First-principles data

Task: estimate the r²SCAN result for interstitial Mg in 3C-SiC in F-43m (charge +2).
Answer: radial distance R of the 4 nearest C atoms from Mg 1.95 Å, harmonic magnesium–carbon stretch constant for the 4 closest carbon atoms 12.4 eV/Å², radial distance R of the 6 nearest Si atoms from Mg 2.36 Å and harmonic magnesium–silicon stretch constant for the 6 closest silicon atoms 9.1 eV/Å²